First-principles data

compound; system; functional; remark; homogeneous-switching coercive field from the path's steepest slope, forward [MV/cm]; intrinsic Ec from the steepest slope of the path (backward) [MV/cm]
Pca2₁ ZrO2 with 6.25% Gd on cation sites, compensated by vacancies on 1.56% of O sites; (111) film at 0% biaxial strain, one quasi-random Zr30Gd2O63 cell, uniform polarization reversal through the tetragonal structure; DFT-r2SCAN; "the same calculation in r2SCAN+rVV10 missed its lab check; real films switch at far lower fields"; 5.8; 4.7
polar orthorhombic (Pca21) Hf0.5Zr0.5O2 with uncompensated vacancies on 3.12% of the O sites; stress-free, one quasi-random Hf16Zr16O62 cell, uniform polarization reversal with the polar and spacer layers swapping roles; DFT-PBEsol; "the same calculation in r2SCAN+rVV10 missed its lab check; real films switch at far lower fields"; 15.0; 11.3
wz-AlN with a cation-site La concentration of 16.7%; (0001) film at +2% biaxial strain, one quasi-random Al40La8N48 cell, uniform polarization reversal through the layered hexagonal structure; r2SCAN+rVV10; "this method missed its lab check; real films switch at far lower fields"; 30.2; 28.7
wz-GaN with a cation-site Sc concentration of 33.3%; stress-free, one quasi-random Ga32Sc16N48 cell, uniform polarization reversal through the layered hexagonal structure; r2SCAN+rVV10; "this method missed its lab check; real films switch at far lower fields"; 19.5; 19.4
Pca2₁ ZrO2 with 6.25% Sc on cation sites, compensated by vacancies on 1.56% of O sites; (001) film at -2% biaxial strain, one quasi-random Zr30Sc2O63 cell, uniform polarization reversal with the polar and spacer layers swapping roles; r2SCAN+rVV10; "this method missed its lab check; real films switch at far lower fields"; 8.7; 7.2
polar orthorhombic (Pca21) ZrO2; (111) film at -2% biaxial strain, uniform polarization reversal with oxygen crossing the cation planes, through Pbcm; DFT-r2SCAN; "the same calculation in r2SCAN+rVV10 missed its lab check; real films switch at far lower fields"; 13.6; 13.6
Pca2₁ ZrO2 with 6.25% Co on cation sites, compensated by vacancies on 3.12% of O sites; stress-free, one quasi-random Zr30Co2O62 cell, uniform polarization reversal with oxygen crossing the cation planes, through Pbcm; DFT-r2SCAN; "the same calculation in r2SCAN+rVV10 missed its lab check; real films switch at far lower fields"; 13.9; 13.9
Zn/Zr co-substituted wurtzite AlN with cation-site fractions of 8.33% Zn and 8.33% Zr; stress-free, one quasi-random Al40Zn4Zr4N48 cell, uniform polarization reversal through the layered hexagonal structure; DFT-PBEsol; "the same calculation in r2SCAN+rVV10 missed its lab check; real films switch at far lower fields"; 21.0; 20.9
o-ZrO2 (Pca21) with 6.25 cation % La filled layer by layer into adjacent cation planes stacked along [001] and compensating vacancies at 1.56% of the O positions; stress-free, Zr30La2O63 cell, uniform polarization reversal with oxygen crossing the cation planes, through Pbcm; DFT-PBEsol; "the same calculation in r2SCAN+rVV10 missed its lab check; real films switch at far lower fields"; 13.4; 14.1
Pca2₁ Hf0.5Zr0.5O2 with 6.25% Sc on cation sites, compensated by vacancies on 1.56% of O sites; (001) film at -3% biaxial strain, one quasi-random Hf15Zr15Sc2O63 cell, uniform polarization reversal through the tetragonal structure; DFT-PBEsol; "the same calculation in r2SCAN+rVV10 missed its lab check; real films switch at far lower fields"; 10.9; 10.6
Al,F-codoped polar orthorhombic HfO2 (Pca2₁) with Al on 12.5% of cation sites and F on 6.25% of anion sites; stress-free, one quasi-random Hf28Al4O60F4 cell, uniform polarization reversal with oxygen crossing the cation planes, through Pbcm; r2SCAN+rVV10; "this method missed its lab check; a more distorted form of the stress-free polar phase is lower; real films switch at far lower fields"; 15.8; 15.8
Pca2₁ HfO2 with Ce on 12.5% of cation sites, the dopants filling neighbouring cation planes one after another along b; stress-free, Hf28Ce4O64 cell, uniform polarization reversal with oxygen crossing the cation planes, through Pbcm; r2SCAN+rVV10; "this method missed its lab check; real films switch at far lower fields"; 15.8; 15.8
Pca2₁ HfO2 with Zr on 25% of cation sites, the dopants filling neighbouring cation planes one after another along b; stress-free, Hf24Zr8O64 cell, uniform polarization reversal with oxygen crossing the cation planes, through Pbcm; DFT-PBEsol; "the same calculation in r2SCAN+rVV10 missed its lab check; real films switch at far lower fields"; 17.0; 17.0
Al,F-codoped polar orthorhombic ZrO2 (Pca2₁) with Al on 3.12% of cation sites and F on 1.56% of anion sites; stress-free, one quasi-random Zr31AlO63F cell, uniform polarization reversal through the tetragonal structure; r2SCAN+rVV10; "this method missed its lab check; real films switch at far lower fields"; 9.9; 10.7
polar orthorhombic (Pca21) ZrO2 with Sc on 12.5% of the cation sites and compensating vacancies on 3.12% of the O sites; stress-free, one quasi-random Zr28Sc4O62 cell, uniform polarization reversal with oxygen crossing the cation planes, through Pbcm; DFT-r2SCAN; "the same calculation in r2SCAN+rVV10 missed its lab check; the polar phase is strongly distorted; real films switch at far lower fields"; 18.2; 17.9
ferroelectric orthorhombic (Pca2_1) HfO2 with 6.25% uncompensated oxygen vacancies (per O site); stress-free, Hf32O60 cell, uniform polarization reversal with oxygen crossing the cation planes, through Pbcm; DFT-r2SCAN; "the same calculation in r2SCAN+rVV10 missed its lab check; real films switch at far lower fields"; 15.0; 15.0